When Na2CuAuO4 (P2/m) (temperature: 300) is calculated with r²SCAN+U, the κ_ph ∥ c (300 K, BTE, r2SCAN with Hubbard U) is 5.36 W/m-K. When AgCu3O2 (Ibam) (temperature: 300) is calculated with r²SCAN+U, the κ_ph ∥ c (300 K, BTE, r2SCAN with Hubbard U) is 1.69 W/m-K. When monazite-type lanthanum vanadate (temperature: 300) is calculated with r²SCAN+U, the κ_ph ∥ c (300 K, BTE, r2SCAN with Hubbard U) is 2.53 W/m-K. When 2H-BaNiO3 (P63/mmc) (temperature: 300) is calculated with r²SCAN+U+rVV10, the κ_ph ∥ c (300 K, BTE, r2SCAN with Hubbard U) is 43.83 W/m-K.